{"compound": "gaseous CF3CHO", "system": "name: trifluoroacetaldehyde", "method": "PBE0-D3(BJ)//ωB97X-D3(BJ)", "remark": "this method's mean absolute error is over its lab check's limit", "electron affinity (adiabatic) [eV]": 0.59}
{"compound": "COH on Ir(211)", "method": "rev-vdW-DF2", "shortest interfacial C–Ir bond, adsorbate C to surface Ir [Å]": 1.95, "C–O bond length in the adsorbate [Å]": 1.31, "O–H bond length in the adsorbate [Å]": 0.98}